Computed values

r²SCAN+D4 run on LiRhBi3 (I23) finished: volume = 24 Å³/atom
r²SCAN+U run on MgFe3B8O16 (C2) finished: volume = 8 Å³/atom
r2SCAN meta-GGA run on Al4Pt13Y6 (No. 229) finished: net magnetic moment = 0.0 μB/atom
r2SCAN meta-GGA run on Pt2Pd2Ir11Hf5 (No. 123) finished: net magnetic moment = 0.0 μB/atom
DFT (PBE) run on HgLiOCl (No. 51) finished: volume = 19 Å³/atom
r2SCAN meta-GGA run on Al2NiLi2O5 (No. 8) finished: volume = 8 Å³/atom
r2SCAN meta-GGA run on CsV3Bi4Sb (P6/mmm) finished: density = 7.63 g/cm³, energy above competing phases = 3 meV/atom, cohesive energy = 3.17 eV/atom, states at Fermi level = 0.40 per eV per atom
r2SCAN meta-GGA run on MgAg2O4 (No. 88) finished: density = 6.33 g/cm³, cohesive energy = 3.54 eV/atom
DFT (PBE) run on CoAsS (No. 14) finished: density = 6.16 g/cm³, energy above competing phases = 4 meV/atom, cohesive energy = 4.14 eV/atom, states at Fermi level = 0.065 per eV per atom; vs experiment: CoAsS (cobaltite, Pca21): density = 6.275 g/cm³ (X-ray)
r2SCAN meta-GGA run on Ca2CN (C2/m) finished: formation energy = -0.7 eV/atom
r2SCAN meta-GGA run on Pt2CaNaAs2 (No. 26) finished: net magnetic moment = 0.0 μB/atom
r2SCAN meta-GGA run on LiPt2Si (I4/mmm), no spin finished: density = 13.61 g/cm³, cohesive energy = 5.17 eV/atom, states at Fermi level = 0.22 per eV per atom
r²SCAN+U run on Cr2O7As (No. 4) finished: formation energy = -1.7 eV/atom
r2SCAN meta-GGA run on CuS2 (No. 147) finished: formation energy = -0.1 eV/atom
HSE06 hybrid DFT run on RbTlCl4 (I41/a) finished: theoretical least direct gap = 3.80 eV
r²SCAN+rVV10 run on LaLuS3 (Pnma) finished: density = 5.94 g/cm³, energy above competing phases = 29 meV/atom, cohesive energy = 6.05 eV/atom
r²SCAN+rVV10 run on Mn3Cs2Te4 (No. 72) finished: shear modulus = 13 GPa, Young's modulus = 33 GPa
r²SCAN+rVV10 run on Al3Na3Sb4 (No. 220) finished: net magnetic moment = 0.0 μB/atom
DFT-LDA run on Ru3Pa3Th4 (No. 186) finished: formation energy = -0.3 eV/atom
HSE06 hybrid DFT run on BiPO4 (No. 141) finished: theoretical band gap = 5.9 eV; vs experiment: BiPO4 (phase not stated): band gap = 4.2 eV (approximate value)
r²SCAN+U run on Li2MnSO4F2 (No. 2), element: Li finished: theoretical band gap with all the Li removed = 1.32 eV
r2SCAN meta-GGA run on Bi4Pt3Gd4 (No. 215) finished: bulk modulus = 79 GPa
r²SCAN+rVV10 run on TlSbSe2 (No. 6) finished: formation energy = -0.4 eV/atom
r²SCANh run on α-Li3BN2 finished: theoretical least direct gap = 5.28 eV, density = 1.79 g/cm³, energy above competing phases = -198 meV/atom; vs experiment: Li3BN2 (α, tetragonal, P42212): density = 1.747 g/cm³ (calculated from X-ray cell)